Crystal  Symmetry  Method  N(E) within ~0.2 eV of E$_{F}$ [states/eV per atom]
TaW2Mo2  I4/mmm  LDA  0.389